DFT results

When a La–Si defect pair (La$_{\mathrm{Hf}}$–Si$_{\mathrm{Hf}}$) in polar orthorhombic hafnium oxide (Pca2$_1$, no. 29) (charge 0, spin 1/2, about C1 symmetry, nucleus: Hf with 7 O at 2.05 to 2.31 Å, 2.16 Å from the atom with the most spin) is calculated with DFT-HSE06 (remark: a lower, rearranged state exists; the electron may be partly the host's own), the ∫(ρ↑ − ρ↓) dV over the atom's Voronoi cell is 0.002 electrons and the site-projected net spin of p character (PAW sphere) is 0.001 electrons.
We ran DFT-HSE06 on an Al–Sc defect pair (Al$_{\mathrm{Si}}$–Sc$_{\mathrm{Si}}$) in 4H-silicon carbide (4H polytype, charge -1, spin 1/2, on the hexagonal site of Si and the quasi-cubic site of Si, about Cs symmetry, nucleus: Si with 4 C at 1.87 to 1.89 Å, 4.5 Å from the atom with the most spin, mean of 2 alike) and found that its ∫(ρ↑ − ρ↓) dV over the atom's Voronoi cell is 0.009 electrons, its N$_s$↑ − N$_s$↓ in the atom's PAW sphere is 0.001 electrons, its site-projected net spin of p character (PAW sphere) is 0.005 electrons and its d-orbital spin population in the atom's PAW sphere is 0.002 electrons.
When Zn on Si's site next to interstitial Cr in diamond cubic Si (Fd-3m) (charge +1, spin 3/2, about C3v symmetry, nucleus: Si with 4 Si at 2.36 to 2.40 Å and 1 Cr at 2.87 Å, 2.87 Å from the atom with the most spin, mean of 3 alike) is calculated with DD-PBE0 on HSE06 geometries (remark: may be spin-contaminated), the ∫(ρ↑ − ρ↓) dV over the atom's Voronoi cell is 0.026 electrons.